Within DFT (PBEsol), a (1 0 0)-oriented YCuBi₂ surface (P4/nmm) (6.7 Å film) is found to have a work function φ of 4.05 eV.
Within mTASK, a neutral Mn-on-I antisite defect (Mn_I) in Mn₂GeI₆ (P-31m) (27-atom cell) (remark: not the ground state) is found to have a total spin moment ms of the cell of 32 Bohr magnetons and a maximum atom-resolved spin moment of 4.651 Bohr magnetons.
LaRhGa (P4/nmm) was studied in WC (remark: doubtful: it includes the strain energy of another functional's geometry), where its formation energy equals -0.75 eV/atom.
WRhPt (Imm2) was studied in PET-OMat-S (machine-learned potential), where its bulk modulus K equals 281 GPa.
Within TM, a neutral Te vacancy (V_Te) (next to 2 Ti and 1 Zr) in ordered Zr₀.₅Ti₀.₅Te₂ (P2/m) (24-atom cell, from the pure elements) (remark: doubtful: it includes the strain energy of another functional's geometry) is found to have a formation energy of 2.19 eV.
Within DFT (r2SCAN), Ti substituting for Sc (Ti_Sc) (site 2 of 2) in Sc₂InAl₂N₅ (I4mm) (1 in 10) (remark: doubtful) is found to have a total spin moment ms of the cell of 0.331 Bohr magnetons and a maximum atom-resolved spin moment of 0.160 Bohr magnetons.
Within DFT (PBEsol), SrGaNbO₅ (C2/c) is found to have an average electron effective mass of 0.89 m₀.
Within DFT (r2SCAN), ordered Hf₀.₂Ti₀.₈C (C2/m) is found to have a volume of 10.6 Å^3/atom.
A sheet of Y2CI2 (R-3m) (1 layer) was studied in DFT (LDA), where its CBM depth below vacuum equals 4.90 eV.
P substituting for N (site 7 of 7) in V2W6CN7 (P3m1) (14.3% P) was studied in rev-vdW-DF2, where its DOS within ~0.4 eV of EF equals 0.448 states/eV per atom.
Within rev-vdW-DF2, Sc₂In₄Te₅S₃ (Pm) is found to have a volume of 30.1 Å^3/atom.
Within DFT (PBEsol), V5W2Cr (I4/mmm) is found to have a DOS within ~0.2 eV of EF of 1.098 states/eV per atom.